{"compound": "Na2PdH4", "space_group": "P4/mmm", "method": "r²SCAN", "net magnetic moment [μB per atom]": 0.00}
{"compound": "(110)-oriented CaGeSe₂ surface", "space_group": "Pm", "method": "r2SCAN+rVV10", "surface energy [J/m²]": 0.43}
{"compound": "zinc metagermanate ilmenite", "method": "HSE06", "net magnetic moment [μB per atom]": 0.00}
{"compound": "AlB₈O₃Sc₆", "space_group": "P3̄m1", "method": "r²SCAN", "net magnetic moment [μB per atom]": 0.00}